{"formula": "orthorhombic ErReB4", "sg": "Pbam", "xc": "DFT-r2SCAN", "reflectance (450 nm) [%]": 42, "reflectance (550 nm) [%]": 44, "reflectance (633 nm) [%]": 45, "reflectance (650 nm) [%]": 45}